Simulation summary

Crystal; System; Theory; Remark; Shortest Ti-O bond distance (Ti coordination number 6) [Å]; max. Ti-O distance (Ti CN = 6) [Å]; Ti–Br interatomic distance around Ti with 6 nearest neighbours [Å]
NbOI2-type TiOBr2 monolayer; polar initial guess, then relaxed; r²SCAN+rVV10; not checked against measurements; 1.69; 2.06; 2.58